Calculated properties

Compound & System & Method & Remark & Interlayer spacing between layers 1 and 2 from the bottom (nearest atomic planes) [Å] & Interlayer spacing between layers 2 and 3 from the bottom (nearest atomic planes) [Å] & Interlayer spacing between layers 3 and 4 from the bottom (nearest atomic planes) [Å] & Interlayer spacing between layers 4 and 5 from the bottom (nearest atomic planes) [Å] & Interlayer spacing between layers 5 and 6 from the bottom (nearest atomic planes) [Å] \\
\hline
6-layer WSe2 in the AbA CaC AbA BcB CaC AbA stacking sequence & stacking sequence read from the bottom up, capital letters denote anions & optB86b-vdW & not checked against measurements; sensitive to the choice of valence shells & 3.198 & 3.198 & 3.198 & 3.197 & 3.197 \\
a 6-layer stack of WS2 in AbA CaC BcB CaC AbA BcB stacking & sites lettered from the bottom, anions in capitals & r2SCAN+rVV10 & - & 3.132 & 3.121 & 3.119 & 3.121 & 3.132 \\